Formula & Symmetry & Case & Theory & Remark & Result \\
\hline
amorphous oxide with a metal composition of In:Ga:Zn = 10:1:1 & - & O atom (bonded to 4 In; to 3 In without the defect; 3.45 Å from the defect) at interstitial H (charge -1; as a hydroxyl; nearest metals In at 2.6 Å, In at 2.7 Å, In at 2.7 Å, In at 2.8 Å and In at 2.9 Å) & LAK on r2SCAN geometries & such values missed their lab check; a learned potential made the glass; it may ionize in a larger cell; metals trap two of the electrons, and in HSE06 such forms are almost never as stable as charge +1 & quadrupole coupling C_Q of ¹⁷O -2.27 MHz \\
(111) rs-MgO/rs-BeO SL & - & 2/1 periodicity in cation planes, stress-free cell of Pc symmetry & r2SCAN+rVV10 & not checked against measurements; the rock-salt cell is probably only metastable; the rock-salt cell is far from its ideal form; functionals give different space groups & theoretical band gap 5.03 eV \\
the third transition state in the aqueous cleavage of the Ge-Ge bond of GeH2(GeH3)-GeH3 (a cluster model of germanium) by F⁻ with NH4⁺ & - & 3 further explicit waters, etchant at 1 mol/L, its parts already together, direct path with no adduct; at this point: H transfer & ωB97M-V/SMD//B3LYP-D4 & - & intrinsic atomic orbital charge on the central Ge 0.69 e; intrinsic atomic orbital charge on the leaving Ge -0.12 e \\
the gas-phase dissociation Hf(NH2)3(NMe2) → Hf(NH2)3 + NMe2 & - & - & r2SCAN-D4//ωB97X-D3(BJ) & not checked against measurements & bond dissociation energy at 0 K 3.78 eV \\
amorphous In-Ga-Zn oxide (In:Ga:Zn = 1:3:6) & - & Zn atom (bonded to 4 O at 1.90 to 2.04 Å) (the higher in coupling of 2 such), defect-free, quenched sample 1 & r2SCAN with semicore states & such values missed their lab check; a learned potential made the glass & quadrupole coupling C_Q of ⁶⁷Zn 25.7 MHz \\
GaN & - & complex of oxygen at the nitrogen position and a missing nitrogen atom (O$_{\mathrm{N}}$–v$_{\mathrm{N}}$), global-minimum configuration found for each charge state & r2SCAN & not checked against measurements & lowest principal value of the elastic dipole (positive if it expands the crystal) (charge +1, Fermi level at the valence band top) -4.4 eV; middle principal value of the elastic dipole (positive if it expands the crystal) (charge +1, Fermi level at the valence band top) -3.2 eV; highest principal value of the elastic dipole (positive if it expands the crystal) (charge +1, Fermi level at the valence band top) 4.8 eV \\
gaseous Zr(NH2)3(NMe2) & - & name: triamido(dimethylamido)zirconium & PBE0-D3(BJ)//ωB97X-D3(BJ) & not checked against measurements & vertical ionization energy 7.79 eV; adiabatic ionization energy 6.92 eV \\
Ru5 adsorbed on single-layer 1T-HfS$_{2}$ & - & adsorption only, no surface reaction & PBEsol & the same calculation in r2SCAN+rVV10 missed its lab check; a larger cell may hold a lower, longer shape; rests on an intact structure that is metastable against reacting with the surface & energy of the heaped or upright form less the flat-lying form 2.06 eV \\
low-density amorphous InGaZnO$_{4}$ (4.75 g/cm³) & - & Ga atom (with a share of the trapped electrons; neighbours O at 1.82, 1.91 and 2.03 Å; nearest metal Zn at 2.49 Å; 2.35 Å from the defect) at an O vacancy (charge 0; the missing O was bonded to 2 Ga and 1 Zn; nearest metals Ga at 2.1 Å, Ga at 2.4 Å, Zn at 2.6 Å, In at 3.6 Å and In at 3.6 Å) & LAK ΔSCF on r2SCAN geometries & not checked against measurements; a learned potential made the glass & core-level Ga 2p binding-energy shift (relative to its element's mean in the defect-free film) -0.03 eV \\
2D heterojunction of monolayer SnS$_{2}$ and polar α-In$_{2}$Se$_{3}$-structured monolayer Ga$_{2}$Se$_{3}$ & - & SnS$_{2}$ (1×1) on the four-coordinate face of the polar monolayer (1×1), the latter strained to match and polarized toward the interface & optB86b-vdW & not checked against measurements; rough, as the gap is nearly or fully closed & conduction band offset (SnS2's edge minus the polar layer's) -0.988 eV; conduction band edge of SnS2 relative to the vacuum below the polar layer -5.856 eV \\
Ge & - & complex of a hydrogen interstitial defect and an oxygen interstitial defect (H$_{\mathrm{i}}$–O$_{\mathrm{i}}$), at the measured lattice, charge +1, atom: Ge with 1 O at 1.91 Å and 3 Ge at 2.42 to 2.44 Å, 1.9 Å from the defect & r2SCAN ΔSCF & such values missed their lab check; one k-point can split like atoms by about 0.3 eV; it made Ge-O's shifts about four times too small & core-level Ge 2p binding-energy shift (relative to the perfect crystal) 0.83 eV \\
H–Zn pair (neutral atoms, isolated) & - & lowest state found, classical two-body scattering using the repulsive portion of V(R), COM collision energy & scalar-relativistic r2SCAN & not checked against measurements & momentum-transfer cross section (at 100 eV) 0.762 Å²; momentum-transfer cross section (at 300 eV) 0.349 Å²; momentum-transfer cross section (at 1000 eV) 0.127 Å²; momentum-transfer cross section (at 3000 eV) 0.0391 Å² \\
hydroxylated wz-ZnO(0001) (5.6 μ-OH nm⁻²) & - & Cl atom (bonded to 2 Zn of the surface; one of 2 alike) of reacted BCl3 (split into BCl (on O) and 2 × Cl (on Zn)), coverage 0.92 × 10¹⁴ cm⁻² & r2SCAN on r2SCAN+rVV10 geometries & the slab has an unscreened polarization field; other products may be lower & Bader charge of Cl (ground state) -0.67 e; Bader charge of Cl (with the core hole, counting its charge) 0.02 e; adsorbate's gain of Bader electrons with the core hole (which overstates the charge transfer) 0.27; range of the initial-state Cl 2p3/2 shifts over the like atoms (highest less lowest) 0.14 eV \\
one Ir interstitial in FSG (SiOF) with 7% F & - & 0 charge state, average over supercells & r2SCAN & the glass is a bond-switching model & Bader charge of Ir (at the start of migration) -0.14 e; net spin moment (at the start of migration) 1 μB; distance from Ir to its nearest atom (at the start of migration) 1.90 Å; strain energy of the glass (at the start of migration) 6.00 eV \\
bare Cu(111) surface & - & band of the skeletal bend at CH bonded to two C (mixed with the skeletal bend at CH bonded to two C and Cu; the 4th highest in wavenumber of 5 such; one mode per cell) at the reacting site after the step aniline → NHPh* + H* (aniline dissociates at a bond to H), cell covering 0.9 square nanometres & PBEsol & not checked against measurements; the product may have lower forms & infrared intensity (per cell, field normal to the surface) 0.0 km/mol \\
H-covered 4H-SiC(0001) with bilayer steps, apart from the reacting sites & - & reaction CH3* + H* → CH4(g) (recombinative desorption) at two neighbouring atoms of a step's edge (C-CH3 and C-H), cell cross-section 2.62 nm² parallel to the surface & HSE06-D3(BJ)//r2SCAN+rVV10 & not checked against measurements; its electronic state is in doubt & reaction energy (to the adsorbed products, before desorption) 3.09 eV; desorption energy of the gaseous product 0.18 eV \\
wurtzite AlN with Mg on 16.7% of the cation sites and Hf on 16.7% of the cation sites & - & (0001) film at -3% biaxial strain, one quasi-random Al32Mg8Hf8N48 cell & PBEsol & the same calculation in r2SCAN+rVV10 missed its lab check & optical permittivity perpendicular to c 5.21; optical permittivity along c 5.49 \\
AlB$_{2}$ & No. 191 & orientation-averaged, single crystal, diffuse surface scattering (p = 0) & PBEsol + a Boltzmann size-effect model & not checked against measurements; its bulk resistivity comes from a calculation that missed its lab check & square-wire resistivity at 295 K (5 nm wide) 22.4 μΩ cm; square-wire resistivity at 295 K (10 nm wide) 13.0 μΩ cm; square-wire resistivity at 295 K (20 nm wide) 8.26 μΩ cm; square-wire resistivity at 295 K (50 nm wide) 5.34 μΩ cm \\
aqueous acid attack by H$_{3}$O⁺ on cluster-modeled SiCN (Si(NH$_{2}$)$_{3}$-NHCH$_{3}$) with hydrolytic Si-N bond rupture & - & 1 M etchant, 3 more waters treated explicitly, associative channel & r2SCAN-D4/SMD//B3LYP-D4 & this method missed its lab check & Gibbs energy of the reactant complex relative to the separated reactants (25 °C) -39.4 kJ/mol; Gibbs energy of the first transition state relative to the separated reactants (Si-O forms, 25 °C) -14.2 kJ/mol; Gibbs energy of the first intermediate relative to the separated reactants (adduct, 25 °C) -31.1 kJ/mol; Gibbs energy of the second transition state relative to the separated reactants (3 H transfers, 25 °C) -29.2 kJ/mol; Gibbs energy of the second intermediate relative to the separated reactants (adduct, 25 °C) -102.7 kJ/mol; Gibbs energy of the third transition state relative to the separated reactants (Si-N breaks, 25 °C) -59.9 kJ/mol \\
amorphous oxide with a metal composition of In:Ga:Zn = 1:1:2 & - & Zn atom (bonded to 4 O; 3.26 Å from the defect) at interstitial H (charge -1; as a hydroxyl; nearest metals Zn at 2.4 Å, Zn at 2.5 Å, In at 2.7 Å, Zn at 2.8 Å and Zn at 3.3 Å) & r2SCAN & such values missed their lab check; a learned potential made the glass; metals trap two of the electrons, and in HSE06 such forms are almost never as stable as charge +1; includes a lasting rearrangement of the glass & quadrupole coupling C_Q of ⁶⁷Zn 20.3 MHz; field-gradient asymmetry η 0.51 \\
gas-phase abstraction Ru(EtCp)2 + CH3 → Ru(cyclo[C(CH2CH2)CHCHCHCH])(EtCp) + CH4 & - & - & ωB97X-D3(BJ) & - & reaction entropy at 298 K and 1 bar 1.9 J/(mol K); zero-point contribution to the reaction enthalpy 0.1 kJ/mol \\
interstitial H near the interface of amorphous Al2O3 on bixbyite In2O3(001) & - & 4.9 Å into the amorphous Al2O3 from interface 2, bonded to 1 O at charge +1, bonded to 2 Al at charge -1 & HSE06 & one site in one model; one charge is only metastable; this method missed its lab check; includes rebonding & mass-weighted displacement ΔQ between the charge states (+1/-1) 11.7 amu^½ Å \\
monoclinic HfO2 & P21/c & Hg on Hf's site, net spin 0 μB at charge +2 and 1 μB at charge +1 & HISS & such values missed their lab check & emission width at 0 K (electron capture at charge +2) 0.55 eV \\
K–Bi pair (neutral atoms, isolated) & - & lowest-energy state found, separate α and β spatial orbitals & scalar-relativistic r2SCAN & - & net number of unpaired spins (0.3 Å apart) 2; net number of unpaired spins (0.35 Å apart) 2; net number of unpaired spins (0.4 Å apart) 2; net number of unpaired spins (0.45 Å apart) 2; net number of unpaired spins (0.5 Å apart) 2; net number of unpaired spins (0.6 Å apart) 2 \\
aqueous etch step in which water, assisted by NH$_{3}$, cleaves the Si-Si bond of the Si cluster model Si(SiH$_{3}$)(OH)$_{2}$-SiH$_{3}$ & - & 1 M etchant, 3 more waters treated explicitly, associative channel & ωB97M-V/C-PCM//B3LYP-D4 & this method missed its lab check; in ωB97M-V/SMD it lies below a neighboring minimum, so is no barrier from that side & Gibbs energy of the second transition state relative to the separated reactants (Si-Si breaks and H transfer, 25 °C) 43.2 kJ/mol \\
polar orthorhombic (Pca21) Hf$_{0.5}$Zr$_{0.5}$O$_{2}$ with Ge on 6.25% of the cation sites & - & one Hf$_{15}$Zr$_{15}$Ge$_{2}$O$_{64}$ quasi-random supercell as a single-domain (001) film, equibiaxial strain of -3%, Voigt axes set with 1 on the long axis and 3 on the polarization vector counted from the fluorite structure & PBEsol & not checked against measurements & piezoelectric constant e31 -0.80 C/m²; piezoelectric constant e32 -1.68 C/m²; piezoelectric constant e15 -0.04 C/m²; piezoelectric constant e24 0.75 C/m² \\
the asymmetric 47° grain boundary (-1 0 1)/(0 0 -1) in MnP-type NiSi & - & - & RPBE & not checked against measurements; may depend on the cell's size & grain boundary energy 0.68 J/m² \\
single tungsten adatom on two pseudomorphic layers of Nb on W(110) & - & - & PBEsol & not checked against measurements; the added element's arrangement is assumed & hopping diffusion barrier in the easiest direction 0.387 eV \\
an extra Al atom in amorphous SrTiO3 & - & charge +3, mean over cells & r2SCAN & a learned potential made the glass & Bader charge of Al (at the start of migration) 2.56 e; net spin moment (at the start of migration) 0 μB; distance from Al to its nearest atom (at the start of migration) 1.78 Å; strain energy of the glass (at the start of migration) 5.92 eV \\
pristine TiN(100) & - & ordered monolayer of the thiol C10H5F17S (R-SH → RS* + ½ H2, R = 1H,1H,2H,2H-perfluorodecyl), 2.8 molecules/nm², 1 per cell & optB88-vdW on rev-vdW-DF2 geometries & not checked against measurements; noisy by about 0.05 eV & work function of the uncoated surface 3.20 eV \\
B3 (zinc blende) Al$_{0.67}$Sc$_{0.33}$N substitutionally doped with 4.17 cation% Mg and 4.17 anion% O & - & no applied stress, one SQS realization with cell contents Al$_{30}$Sc$_{16}$Mg$_{2}$N$_{46}$O$_{2}$ & r2SCAN+rVV10 & - & effective coordination number of Al 4.0; mean bond length of Al 1.909 Å; effective coordination number of Sc 4.0; mean bond length of Sc 2.069 Å; effective coordination number of Mg 4.0; mean bond length of Mg 2.049 Å \\
aqueous [In(H$_{2}$NSO$_{3}$)(H$_{2}$O)$_{5}$]²⁺ ion & - & octahedral, singlet, ligand bound by 1 amide N; ligand, in any protonation state: sulfamate & ωB97M-V/SMD//B3LYP-D4 with no outer waters & - & HOMO energy -10.984 eV; LUMO energy (may be a diffuse state) -0.165 eV; continuum solvation energy -1133.4 kJ/mol; dipole moment (about the center of mass) 27.39 D \\